r2SCAN meta-GGA predicts that hexagonal germanium (Ge) (P6$_3$/mmc) (hexagonal-diamond structure, in tension along [0001], other stresses relaxed) has a shortest Ge-Ge distance (among the unstrained crystal's neighbours, at the highest stress) of 2.49 Å and a longest Ge-Ge distance (among the unstrained crystal's neighbours, at the highest stress) of 2.89 Å.